HSE06 gives a complex of a H interstitial and a Zr-on-Si substitution in low quartz (SiO2) (charge 0, spin 1/2, about C1 symmetry, nucleus: H with 1 O at 0.98 Å, part of the defect, 2.86 Å from the atom with the most spin) (remark: this charge is never the stable one) a ¹H A-tensor principal component of least magnitude of 56.5 MHz, a ¹H A-tensor principal component of second-largest magnitude of 56.9 MHz and a largest-magnitude principal value of the ¹H hyperfine tensor of 63.3 MHz.
HSE06 predicts that interstitial F next to interstitial H in bixbyite In2O3 (Ia-3) (charge +1, spin 1/2, about C1 symmetry, nucleus: H with 1 O at 0.98 Å, part of the defect, 7.44 Å from the atom with the most spin) (remark: the defect's images may have set the spin's place) has a ¹H A-tensor principal component of least magnitude of -0.35 MHz, a ¹H A-tensor principal component of second-largest magnitude of -0.51 MHz and a largest-magnitude principal value of the ¹H hyperfine tensor of 0.75 MHz.
HSE06 gives a vacancy of O next to interstitial H in HfSiO4 (I41/amd) (charge -2, spin 1/2, about C1 symmetry, nucleus: H with 2 Hf at 1.86 to 2.02 Å, 1 Si at 2.01 Å and 1 O at 2.11 Å, part of the defect, 1.86 Å from the atom with the most spin) a ¹H A-tensor principal component of least magnitude of -1.82 MHz, a ¹H A-tensor principal component of second-largest magnitude of -8.66 MHz and a largest-magnitude principal value of the ¹H hyperfine tensor of -23.2 MHz.
HSE06 gives a complex of a H interstitial and a Pt substitutional in Si (charge 0, spin 1/2, about Cs symmetry, nucleus: H with 1 Pt at 1.62 Å, part of the defect, 1.62 Å from the atom with the most spin) a ¹H A-tensor principal component of least magnitude of -8.32 MHz, a ¹H A-tensor principal component of second-largest magnitude of -10.3 MHz and a largest-magnitude principal value of the ¹H hyperfine tensor of -15.3 MHz.
HSE06 predicts that a complex of a H interstitial and a H interstitial in 4H-SiC (4H polytype, charge -1, spin 1/2, about C1 symmetry, nucleus: H with 4 Si at 1.79 to 1.83 Å, part of the defect, 3.81 Å from the atom with the most spin) (remark: this charge is never the stable one) has a ¹H A-tensor principal component of least magnitude of 16.7 MHz, a ¹H A-tensor principal component of second-largest magnitude of 17.2 MHz and a largest-magnitude principal value of the ¹H hyperfine tensor of 20.3 MHz.
HSE06 gives a complex of the N self-interstitial and a H interstitial in GaN (charge +1, spin 1/2, about C1 symmetry, nucleus: H with 1 N at 1.03 Å, part of the defect, 1.92 Å from the atom with the most spin) a ¹H A-tensor principal component of least magnitude of 3.11 MHz, a ¹H A-tensor principal component of second-largest magnitude of -18.6 MHz and a largest-magnitude principal value of the ¹H hyperfine tensor of -26.7 MHz.
HSE06 predicts that a complex of a H interstitial and a P-on-Si substitution in β-Si3N4 (charge -1, spin 1/2, about C1 symmetry, nucleus: H with 1 N at 1.02 Å, part of the defect, 2.65 Å from the atom with the most spin) (remark: this charge is never the stable one) has a ¹H A-tensor principal component of least magnitude of -1.72 MHz, a ¹H A-tensor principal component of second-largest magnitude of -2.77 MHz and a largest-magnitude principal value of the ¹H hyperfine tensor of 4.36 MHz.
HSE06 predicts that N on O's site next to interstitial H in rutile SnO2 (P42/mnm) (charge +1, spin 1/2, about Cs symmetry, nucleus: H with 1 O at 0.98 Å, part of the defect, 3.05 Å from the atom with the most spin) (remark: a lower, rearranged state exists) has a ¹H A-tensor principal component of least magnitude of -1.66 MHz, a ¹H A-tensor principal component of second-largest magnitude of -2.01 MHz and a largest-magnitude principal value of the ¹H hyperfine tensor of 5.63 MHz.
HSE06 predicts that a complex of a H interstitial and a F-on-O substitution in monoclinic ZrO2 (P2_1/c, #14) (charge +1, spin 1/2, on the O site with 3 Zr at a mean 2.09 Å, about C1 symmetry, nucleus: H with 1 O at 0.97 Å and 1 Zr at 2.48 Å, part of the defect, 2.58 Å from the atom with the most spin) (remark: this charge is never the stable one) has a ¹H A-tensor principal component of least magnitude of 23.5 MHz, a ¹H A-tensor principal component of second-largest magnitude of 23.9 MHz and a largest-magnitude principal value of the ¹H hyperfine tensor of 30.7 MHz.
HSE06 gives a complex of a H interstitial and the N vacancy in sinoite (Si2N2O) (charge -1, spin 1/2, about C1 symmetry, nucleus: H with 1 Si at 1.54 Å, part of the defect, 1.54 Å from the atom with the most spin) (remark: this charge is never the stable one) a ¹H A-tensor principal component of least magnitude of 92.6 MHz, a ¹H A-tensor principal component of second-largest magnitude of 103 MHz and a largest-magnitude principal value of the ¹H hyperfine tensor of 108 MHz.
HSE06 gives interstitial H in HfZrO4 (Pc) (polar orthorhombic phase, Hf and Zr in alternate (001) planes, charge 0, spin 1/2, about C1 symmetry, nucleus: H with 1 O at 1.01 Å, 2 Hf at 2.41 to 2.43 Å and 1 Zr at 2.56 Å, part of the defect, 2.56 Å from the atom with the most spin) (remark: this charge is never the stable one) a ¹H A-tensor principal component of least magnitude of 0.89 MHz, a ¹H A-tensor principal component of second-largest magnitude of -2.22 MHz and a largest-magnitude principal value of the ¹H hyperfine tensor of 54.2 MHz.
HSE06 gives a complex of a H interstitial and the Ga vacancy in ZnGaInO4 (P2/m, #10) (Ga and Zn ordered in rows, charge -1, spin 1/2, about C1 symmetry, nucleus: H with 1 O at 0.98 Å, part of the defect, 2.71 Å from the atom with the most spin) (remark: this charge is never the stable one) a ¹H A-tensor principal component of least magnitude of -2.42 MHz, a ¹H A-tensor principal component of second-largest magnitude of -3.32 MHz and a largest-magnitude principal value of the ¹H hyperfine tensor of 6.04 MHz.
HSE06 gives a complex of a H interstitial and a Si-on-Al substitution in corundum (Al2O3) (charge +1, spin 1/2, about C1 symmetry, nucleus: H with 2 Al at 1.91 to 1.96 Å and 6 O at 2.01 to 2.06 Å, part of the defect and with the most spin) (remark: this charge is never the stable one) a ¹H A-tensor principal component of least magnitude of 1407 MHz, a ¹H A-tensor principal component of second-largest magnitude of 1409 MHz and a largest-magnitude principal value of the ¹H hyperfine tensor of 1432 MHz.
HSE06 gives a complex of a H interstitial and a H interstitial in hexagonal La2O3 (charge -1, spin 1/2, about C2 symmetry, nucleus: H with 6 O at 2.55 to 2.56 Å and 6 La at 2.63 to 2.66 Å, part of the defect, 3.96 Å from the atom with the most spin) (remark: this charge is never the stable one) a ¹H A-tensor principal component of least magnitude of -0.21 MHz, a ¹H A-tensor principal component of second-largest magnitude of 0.52 MHz and a largest-magnitude principal value of the ¹H hyperfine tensor of 3.40 MHz.